Calculated properties

ε1-Cu3Ge (Pmmn, no. 59), with lattice parameters ordered a < b by r²SCAN (remark: not checked against measurements) => share of the projected density of states at the Fermi level (Cu s orbitals) 11 %, share of the projected density of states at the Fermi level (Cu p orbitals) 10 %, share of the projected density of states at the Fermi level (Cu d orbitals) 34 %, share of the projected density of states at the Fermi level (Ge s orbitals) 5 %, share of the projected density of states at the Fermi level (Ge p orbitals) 40 %
m-ZrO2, Au substitutional on Zr (Au_Zr), ground-state configuration in each charge state by HSE (remark: not checked against measurements) => relaxation volume (charge +2, Fermi level at the valence band top) 1.2 Å³, relaxation volume (charge +2, Fermi level at the conduction band bottom) 0.0 Å³